Simulation summary

compound; space group; case; theory; remark; change in the rigid work of separation per Si atom (from the pure crystal's) [eV]; peak traction (in rigid separation) [GPa]; relative change in the peak traction (from the pure crystal's) [%]
AlN; P63mc, #186; decohesion at a (10-10) layer of silicon atoms substituting for nitrogen, wurtzite structure, 1.62 Si per nm² or 1 per 4 primitive cells of the plane, neutral cell, cut between atomic planes 1.79 Å apart, with Al and N outermost on both sides; r²SCAN; not checked against measurements; -3.23; 39.8; -10.6